Calculated properties

- Zn3TeO6 (R3, #146), neutral missing Te atom, 40-atom cell: PBEsol net spin magnetic moment per cell 6 μ_B, highest spin magnetic moment among all atomic sites 0.521 μ_B
- iron nickel boride (FeNi3B2) (Fmm2, #42), (110) surface, 7.3 Å film: PBE average nearest-neighbor distance ⟨dNN⟩ 2.031 Å, separation of the film's two opposite outermost atomic planes 6.383 Å, shortest nearest-neighbor distance 1.946 Å
- rocksalt AgCl (Fm-3m, #225), (001) surface, 10.9 Å film: TPSS IP 5.49 eV; vs experimental value: AgCl (Fm-3m): ionisation energy = 6 eV (photoemission threshold)
- magnesium mercury telluride (MgHg2Te3) (I-4m2, #119): SevenNet-l3i5 (machine-learned potential) formation energy per atom -0.40 eV per atom
- intermetallic Ta2VOs (Fm-3m, #225), neutral vanadium antisite on the Ta site, 32-atom cell: PBE near-Fermi-level density of states (DOS, window half-width ≈ 0.4 eV) 0.679 states/eV per atom
- potassium rhenium iodide (K2ReI6) (Fm-3m, #225): PBE lattice constant a 11.50 Å, density 4.481 g/cm³, average nearest-neighbor distance ⟨dNN⟩ 3.040 Å, mean shortest distance from I to any other atom 2.747 Å
- Al3BN4 (P-42m, #111), Be at the Al position (site 2 of 2), under +2.4% of biaxial strain in the (001) plane, 1 in 12: r²SCAN (remark: doubtful: the moment doesn't fit the electron count, so bands are partly filled on this k-mesh) net spin magnetic moment per cell 0.791 μ_B, highest spin magnetic moment among all atomic sites 0.105 μ_B
- thortveitite-type Cd2As2O7 (C2/m), (110) surface, 16.7 Å film: MACE-MPA-0 (machine-learned potential) surface energy γ 0.35 J/m2
- B20 NiSi, (110) surface, 9.6 Å film: LDA (remark: doubtful: it includes the strain energy of another functional's geometry) surface energy γ 1.39 J/m2
- W, (110) film, about 11 Å thick, with Mo for the outermost W: PBEsol calculated band gap 0.00 eV
- rutile IrO2, (110) surface, 9.5 Å film: PBEsol surface energy γ 1.72 J/m2
- intermetallic Mg3CdCu8 (P-4m2, #115): LAK near-Fermi-level density of states (DOS, window half-width ≈ 0.4 eV) 0.368 states/eV per atom
- Hf2Si2PI (P4mm, #99), neutral missing Hf atom (next to 4 I and 4 Si), 24-atom cell: PBEsol near-Fermi-level density of states (DOS, window half-width ≈ 0.4 eV) 0.323 states/eV per atom
- barium zirconium niobium oxide (Ba2ZrNbO6) (P4/mmm, #123), neutral missing O atom (next to 1 Nb and 1 Zr), 30-atom cell: r²SCAN near-Fermi-level density of states (DOS, window half-width ≈ 0.4 eV) 0.271 states/eV per atom
- InGaSb2 (Cm): PBEsol formation energy per atom -0.06 eV per atom
- β-MoSi2 (P6222, #180), (0001) surface, 10.9 Å film: HSE06 calculated band gap 0.00 eV